At the PET-OMat-S (machine-learned potential) level, GeSi2N4 in Pm shows an E$_f$ of -0.79 eV atom⁻¹. According to LDA, SiGe$_7$ in No. 215 (+1.6% biaxial (111) strain at constant perpendicular cell length) has a strain energy E$_s$ of 6.561 meV per atom and a mean in-plane stress (negative in compression) of 2.940 GPa. According to revTPSS, Pb$_3$C$_2$Ge in No. 156 has an electronic density of states near the Fermi level (within about 0.4 eV) of 0.253 states/eV per atom. At the PBE level, the molybdenum titanium carbide MoTiC$_2$ in No. 164 shows a volume of 10.8 Å³/atom. At the LDA level, GaAlCO in No. 156 (uniaxial [0001] strain of +2.4%) shows an electronic density of states near the Fermi level (within about 0.2 eV) of 0.089 states/eV per atom. At the revPBE+D3(BJ) level, the indium aluminum selenide InAlSe$_3$ in No. 194 shows an E$_f$ of -0.53 eV atom⁻¹. According to r2SCAN+rVV10, WMoTeSe$_3$ in No. 1 (uniaxial [001] strain of +2%) has a cell length a of 3.347 Å, a length of lattice vector b of 5.929 Å, a c-axis lattice parameter of 13.85 Å, a density of 8.024 g/cc, a mean nearest-neighbour distance of 2.564 Å and a minimum first-shell distance around Se of 2.533 Å. According to PBEsol, FeGeSi in Fmmm has an E$_f$ of -0.26 eV atom⁻¹. At the PBEsol level, HgFeAl₄S₈ in F4̄3m shows an electronic density of states near the Fermi level (within about 0.4 eV) of 0.202 states/eV per atom, a spin polarization near E$_F$ of -97.84 % and a maximum local spin moment of 3.244 Bohr magnetons. According to PBE, tetragonal AgGaS$_2$ ((001) plane strained biaxially by +1%) has a strain perpendicular to the (001) plane of -1.400 %. According to LDA, a sheet of indium gallium selenide In$_3$Ga$_5$Se$_8$ (in-plane strain: +2%, biaxial) has an effective mass of electrons of 0.14 m₀. According to HSE06, Nb3VO8 in Cmmm (-3% uniaxial strain along [010]) (remark: not the ground state; doubtful: the result may have an error that comes from the set-up or the analysis) has a maximum local spin moment of 1.784 Bohr magnetons.